r²SCAN + dilute-defect thermodynamics predicts that Re₂Al [I4/mmm] (Re excess of 0.2 at.%) (remark: this method missed its lab check on diffusion in compounds; a lower path may exist) has an effective activation energy at 300 °C of diffusion by the Al antisite-vacancy pair, formation plus migration (along c) of 9.34 eV, an effective activation energy at 300 °C of diffusion by the divacancy, formation plus migration (along c) of 9.54 eV, an effective activation energy at 300 °C of diffusion by the Al interstitial, formation plus migration (along c) of 9.72 eV and an effective activation energy at 300 °C of diffusion by the Re interstitial, formation plus migration (along c) of 8.66 eV.
ωB97M-V//ωB97X-D3(BJ) gives the gas-phase dissociation BH3(SMe2)⁺ → BH3 + Me2S⁺ (remark: not checked against measurements) a dissociation energy at 0 K of 0.52 eV.